Calculated properties

| Crystal | Functional | Result |
|---|---|---|
| C impurity in Al12Ga24N36 | HSE06 with charge correction, and PBE+U band edges corrected to HSE06 | level above the valence edge 1.215 eV; luminescence energy 2.31 eV |
| C impurity in GaN | VASP (PBE) | level above the valence edge 0.4524 eV; DLTS peak temperature 198 K; luminescence energy 2.65 eV; radiative electron capture coefficient 1.56 10⁻¹³ cm³/s |
| 10-nm-thick Ba-doped Ga20In16N36 | VASP (PBE+U) | level above the valence edge 1.021 eV; barrier to electron capture 0.0597 eV; log10 of the SRH lifetime -9.36 s; log10 of the internal quantum efficiency at 10 A/cm² -1.62 % |
| P in Al4Ga32N36 | VASP (PBE+U) | level above the valence edge 0.07671 eV; barrier to hole capture 0.0180 eV; log10 of the hole capture coefficient -6.61 cm³/s; luminescence energy 3.24 eV |
| C impurity in Al10Ga26N36 | HSE06 with charge correction, and PBE+U band edges corrected to HSE06 | level above the valence edge 1.157 eV; luminescence energy 2.25 eV |
| Li–O complex in Al27Ga9N36 | HSE06 with charge correction, and PBE+U band edges corrected to HSE06 | level above the valence edge 1.243 eV |
| Ba–O complex in AlN | VASP (HSE06 on PBE+U geometries) | level above the valence edge 1.365 eV; log10 of the hole capture coefficient -11.1 cm³/s; radiative electron capture coefficient 2.54 10⁻¹³ cm³/s |
| Be impurity in Al24Ga12N36 | VASP (PBE+U) | level above the valence edge 0.9634 eV; barrier to hole capture 0.00964 eV; log10 of the hole capture coefficient -4.95 cm³/s; DLTS peak temperature 391 K |
| 20-nm-thick Ba-doped Ga23In13N36 | VASP (PBE+U) | level above the valence edge 0.9486 eV; barrier to electron capture 0.202 eV; log10 of the SRH lifetime -7.54 s |
| Ba–S complex in Al12Ga24N36 | VASP (PBE+U) | level above the valence edge 1.153 eV; barrier to hole capture 0.180 eV; log10 of the hole capture coefficient -8.83 cm³/s; luminescence energy 2.22 eV |
| Mg impurity in Al25Ga5In6N36 | VASP (HSE06 on PBE+U geometries) | level above the valence edge 0.3413 eV; log10 of the hole capture coefficient -5.77 cm³/s; luminescence energy 2.68 eV; radiative electron capture coefficient 0.340 10⁻¹³ cm³/s |
| Li–O complex in GaN | HSE06 with charge correction, and PBE+U band edges corrected to HSE06 | level above the valence edge 0.9438 eV |
| Mg impurity in Al9Ga27N36 | VASP (PBE+U) | level above the valence edge 0.3950 eV; log10 of the hole capture coefficient -4.51 cm³/s; DLTS peak temperature 158 K; radiative electron capture coefficient 0.695 10⁻¹³ cm³/s |
| Ca in 10 nm of Ga18In18N36 | VASP (HSE06 on PBE+U geometries) | level above the valence edge 0.5262 eV; barrier to electron capture 0.221 eV; log10 of the SRH lifetime -6.94 s; internal quantum efficiency at 1000 A/cm² 44.1 % |
| Hg in a 400 nm Ga16In20N36 layer doped at 1 × 10¹⁸ cm⁻³ | VASP (PBE+U) | level above the valence edge 0.6714 eV; log10 of the SRH lifetime -9.27 s; open-circuit voltage 1.05 V |
| Na–O complex in 25-nm-thick Al9Ga10In17N36 | VASP (HSE06 on PBE+U geometries) | level above the valence edge 1.091 eV; barrier to electron capture 0.112 eV; log10 of the SRH lifetime -8.41 s |